Computed values

## Mn3NiPt12 (space group P4/mmm)
r²SCAN results
Ni–Pt nearest-neighbor distance: 2.73 Å
shortest Pt–Pt distance: 2.73 Å
Mn–Pt nearest-neighbor distance: 2.75 Å

## Zr6Cu7Zn16 (space group Fm-3m)
r²SCAN results
Cu–Zn nearest-neighbor distance: 2.45 Å
Zr–Zn nearest-neighbor distance: 2.87 Å

## Cu2 Gd1 La1 O2 Se2 (space group P4mm, tetragonal)
r²SCAN results
Gd–O nearest-neighbor distance: 2.28 Å
La–O nearest-neighbor distance: 2.37 Å
Cu–Se nearest-neighbor distance: 2.49 Å

## Mg1 Pd1 Zr1 (space group P-62m, hexagonal)
r²SCAN results
Mg–Pd nearest-neighbor distance: 2.60 Å
Zr–Pd nearest-neighbor distance: 2.87 Å

## Au1 Ga1 Zr4 (space group P4/mcc, tetragonal)
r²SCAN results
shortest Au–Au distance: 2.72 Å
shortest Ga–Ga distance: 2.72 Å
Zr–Ga nearest-neighbor distance: 2.88 Å

## Au5 Ba2 Ga3 (space group P-4m2, tetragonal)
r²SCAN results
Au–Ga nearest-neighbor distance: 2.54 Å
shortest Ga–Ga distance: 2.65 Å
shortest Au–Au distance: 2.84 Å
Ba–Au nearest-neighbor distance: 3.39 Å

## Ca1 La3 Se4 (space group Pm-3m, cubic)
r2SCAN+rVV10 results
Ca–Se nearest-neighbor distance: 3.02 Å
La–Se nearest-neighbor distance: 3.02 Å

## Au2 Ni1 Sn4 (space group R-3m, rhombohedral)
r²SCAN results
Ni–Au nearest-neighbor distance: 2.59 Å
Ni–Sn nearest-neighbor distance: 2.72 Å
Au–Sn nearest-neighbor distance: 2.76 Å

## Co3 Hf1 Sc2 (space group P-3m1, trigonal)
r²SCAN results
Hf–Co nearest-neighbor distance: 2.68 Å
Sc–Co nearest-neighbor distance: 2.69 Å

## As1 Bi2 Sc2 Sr2 (space group I4/mmm, tetragonal)
r2SCAN+rVV10 results
Sc–As nearest-neighbor distance: 2.52 Å
Sr–As nearest-neighbor distance: 2.99 Å
Sc–Bi nearest-neighbor distance: 3.30 Å

## Ca7 Mn7 O22 Sr1 Ti1 (space group Cm, monoclinic)
r2SCAN+U results
Ti–O nearest-neighbor distance: 1.74 Å
Mn–O nearest-neighbor distance: 1.88 Å
Ca–O nearest-neighbor distance: 2.29 Å
Sr–O nearest-neighbor distance: 2.50 Å

## Ce1 O6 Rb2 Te1 (space group Fm-3m, cubic)
r²SCAN results
Te–O nearest-neighbor distance: 1.95 Å
Ce–O nearest-neighbor distance: 2.26 Å
Rb–O nearest-neighbor distance: 2.98 Å

## Ag5 Cu1 (space group C2/m, monoclinic)
r²SCAN results
Cu–Ag nearest-neighbor distance: 2.76 Å
shortest Ag–Ag distance: 2.79 Å

## Ag2 Al1 Cu1 O4 (space group P2/m, monoclinic)
r²SCAN results
Al–O nearest-neighbor distance: 1.90 Å
Cu–O nearest-neighbor distance: 1.98 Å
Ag–O nearest-neighbor distance: 2.08 Å

## Rb2Pd3US6 (space group Fmmm)
r²SCAN results
Pd–S nearest-neighbor distance: 2.35 Å
U–S nearest-neighbor distance: 2.73 Å
Rb–S nearest-neighbor distance: 3.31 Å

## Ho3NbO7 (space group P-1)
r²SCAN results
Nb–O nearest-neighbor distance: 1.96 Å
Ho–O nearest-neighbor distance: 2.17 Å

## Cs1 H1 P1 S3 (space group Cm, monoclinic)
r2SCAN+rVV10 results
H–S nearest-neighbor distance: 1.42 Å
P–S nearest-neighbor distance: 1.97 Å
Cs–S nearest-neighbor distance: 3.59 Å

## BaSr6Ca (space group Pm-3)
r²SCAN results
shortest Sr–Sr distance: 3.77 Å
Sr–Ca nearest-neighbor distance: 4.27 Å
Ba–Sr nearest-neighbor distance: 4.29 Å

## Fe2Ni2Ir5 (space group C2/m)
r²SCAN results
Ni–Ir nearest-neighbor distance: 2.59 Å
Fe–Ir nearest-neighbor distance: 2.62 Å
shortest Ir–Ir distance: 2.63 Å

## La2 Pm1 Rb3 Se6 (space group C2/m, monoclinic)
r2SCAN+rVV10 results
Pm–Se nearest-neighbor distance: 2.97 Å
La–Se nearest-neighbor distance: 3.02 Å
Rb–Se nearest-neighbor distance: 3.43 Å

## Ag2 In5 (space group I4/mmm, tetragonal)
r²SCAN results
shortest Ag–Ag distance: 2.85 Å
Ag–In nearest-neighbor distance: 2.97 Å
shortest In–In distance: 3.29 Å

## Co1 Ti2 W1 (space group P4/mmm, tetragonal)
r²SCAN results
Ti–Co nearest-neighbor distance: 2.63 Å
Ti–W nearest-neighbor distance: 2.71 Å

## Ag1 Au1 Pd2 (space group R3m, rhombohedral)
r²SCAN results
shortest Pd–Pd distance: 2.77 Å
Pd–Ag nearest-neighbor distance: 2.81 Å
shortest Au–Au distance: 2.83 Å

## Cl2 Cs2 Cu1 F4 (space group I4/mmm, tetragonal)
r²SCAN results
Cu–F nearest-neighbor distance: 1.86 Å
shortest Cl–Cl distance: 2.07 Å
Cs–F nearest-neighbor distance: 3.18 Å